Computed values

Calculations on trigonal Co-Au-Al compound CoAuAl$_{3}$ (P3m1) (+2% axial strain in the [0001] direction) with DFT-LDA yield a mean transverse strain ε$_{trans}$ of -0.480 %.
With PBE+D3(BJ), we obtain for trigonal Sn$_{2}$Mo$_{2}$S$_{7}$Se (P3m1) (+1% axial strain in the [11$\bar{2}$0] direction) a mean transverse strain ε$_{trans}$ of -0.241 %.
Calculations on α-Ga$_{2}$O$_{3}$ (-0.75% axial strain in the [1$\bar{1}$00] direction) with DFT (PBEsol) yield a mean transverse strain ε$_{trans}$ of 0.236 %.
Calculations on tetragonal barium strontium tin oxide (BaSr$_{2}$Sn$_{3}$O$_{9}$) (P4/mmm) (+1.6% axial strain in the [110] direction) with DFT (r2SCAN) yield a mean transverse strain ε$_{trans}$ of -0.380 %.
With DFT (PBEsol), we obtain for CoNiSi4 (R-3m) (-1.5% uniaxial strain along [0001]) a mean transverse strain ε$_{trans}$ of 0.377 %.
With DFT (PBEsol), we obtain for GeSb2Te4 (R-3m) (+1% uniaxial strain along [1-100]) a mean transverse strain ε$_{trans}$ of -0.412 %.
Calculations on Sr2HfNbO6 (P4/mmm) (+0.75% uniaxial strain along [110]) with DFT-LDA yield a mean transverse strain ε$_{trans}$ of -0.140 %.
With DFT-LDA, we obtain for Ba3ZrHf2O9 (P4/mmm) (+1.5% uniaxial strain along [001]) a mean transverse strain ε$_{trans}$ of -0.281 %.